First-principles data

Task: estimate the DFT (r2SCAN) result for Sr3IrN3 in P63/m.
Answer: DOS within ~0.4 eV of EF 0.587 states/eV per atom

Q: What does optB88-vdW give for Ta-site vanadium in Ta2PdS6 in C2/m, monoclinic (16.7% V-doped)?
A: The DOS within ~0.4 eV of EF is 0.172 states/eV per atom.

Q: What does DFT (r2SCAN) give for the Ga_{Si} defect (site 1 of 2) in LaYRh4Si4 in Cmmm, orthorhombic (on 1 of 12 sublattice sites)?
A: The DOS within ~0.4 eV of EF is 0.448 states/eV per atom.

Q: What does DFT (PBEsol) give for the Au_{Cu} defect (site 3 of 5) in RuCo4Cu9 in P-6m2, hexagonal (11.1% Au-doped)?
A: The DOS within ~0.4 eV of EF is 0.882 states/eV per atom, the degree of spin polarisation around EF is -46.70 %, the net spin magnetic moment per cell is 6.085 μ_B and the largest atomic spin magnetic moment is 1.653 μ_B.

Task: estimate the DFT (r2SCAN) result for the Ti_{V} defect in Sc3VRu4 in R-3m, rhombohedral (on 1 of 4 sublattice sites).
Answer: DOS within ~0.4 eV of EF 0.615 states/eV per atom

Q: What does DFT (PBEsol) give for Mo substituting for Co in inverse Heusler Mn2CoGe in F-43m (1 in 8) (remark: doubtful)?
A: The DOS within ~0.4 eV of EF is 0.759 states/eV per atom, the degree of spin polarisation around EF is 55.87 %, the net spin magnetic moment per cell is 21.02 μ_B and the largest atomic spin magnetic moment is 2.655 μ_B.

Q: What does SOGGA11 give for the H_{i}^× defect in Hf2CrN3 in Immm, orthorhombic (30 atoms per supercell) (remark: doubtful)?
A: The DOS within ~0.4 eV of EF is 0.396 states/eV per atom, the degree of spin polarisation around EF is -3.61 %, the net spin magnetic moment per cell is 7.692 μ_B and the largest atomic spin magnetic moment is 2.267 μ_B.

Q: What does DFT-LDA give for the Sc_{Y} defect in YZnIn2 in P4/mmm, tetragonal (on 1 of 8 sublattice sites)?
A: The DOS within ~0.4 eV of EF is 0.388 states/eV per atom.

Q: What does DFT (r2SCAN) give for the Br_{O} defect in iridium oxide in Pa-3, cubic (6.25% Br-doped)?
A: The DOS within ~0.4 eV of EF is 0.626 states/eV per atom.

Q: What does hybrid DFT (HSE06) give for CaAuAl in Pnma, orthorhombic?
A: The DOS within ~0.4 eV of EF is 0.340 states/eV per atom.

Q: What does DFT (r2SCAN) give for the Au_{Zn} defect in Zr5ZnSn3 in P63/mcm, hexagonal (on 1 of 4 sublattice sites)?
A: The DOS within ~0.4 eV of EF is 0.693 states/eV per atom.

Q: What does hybrid DFT (HSE06) give for B4NP2As in Cm, monoclinic?
A: The DOS within ~0.4 eV of EF is 0.025 states/eV per atom.

Task: estimate the hybrid DFT (HSE06) result for the Te_{Sc}^× defect (next to 1 Se, 2 Si and 3 Te) in Sc6Si2Te3Se in P-1, triclinic (36 atoms per supercell).
Answer: DOS within ~0.4 eV of EF 0.283 states/eV per atom

Q: What does DFT (r2SCAN) give for the Pd_{Ni} defect (site 2 of 3) in Pt5Ni7 in C2/m, monoclinic (on 1 of 21 sublattice sites)?
A: The DOS within ~0.4 eV of EF is 0.979 states/eV per atom, the degree of spin polarisation around EF is -60.64 %, the net spin magnetic moment per cell is 22.72 μ_B and the largest atomic spin magnetic moment is 1.003 μ_B.

Q: What does GAM give for Cl substituting for Se (next to 1 Mo and 2 V) in MoVSe4 in Pmma (6.25% Cl)?
A: The DOS within ~0.4 eV of EF is 0.472 states/eV per atom, the degree of spin polarisation around EF is -18.71 %, the net spin magnetic moment per cell is 2.104 μ_B and the largest atomic spin magnetic moment is 0.806 μ_B.

Task: estimate the SOGGA result for La3SnSb2 in Immm.
Answer: DOS within ~0.4 eV of EF 0.609 states/eV per atom